compound  symmetry  case  functional  remark  Np↑ − Np↓ in the atom's PAW sphere [electrons]
beta-Si3N4  P63/m  O on N's site next to a vacancy of N, charge +1, spin 1/2, on the N site with 3 Si at a mean 1.73 Å and the N site with 3 Si at a mean 1.74 Å, about Cs symmetry, nucleus: N with 3 Si at 1.72 to 1.74 Å, 3.52 Å from the atom with the most spin, mean of 2 alike  DFT-HSE06  this charge is never the stable one  0.024